Computed values

At the PET-OMat-S (machine-learned potential) level, the Zr3Ti2Ag(110) surface (P4/mmm, No. 123) (10.8 Å film) shows an E_surf of 1.39 J/m².

At the PET-OMat-S (machine-learned potential) level, the Rb2HOBr(100) surface (P21/m, No. 11) (13.1 Å film) shows an E_surf of 0.15 J/m².

At the r2SCAN-L level, the B-tantalum pentoxide(001) surface (C2/c, No. 15) (8.1 Å film) (remark: doubtful: it includes the strain energy of another functional's geometry) shows an E_surf of 1.71 J/m².

According to PET-OMAD-S (machine-learned potential), the HgGe2S2(11-20) surface (R-3m, No. 166) (5.4 Å film) has an E_surf of 0.33 J/m².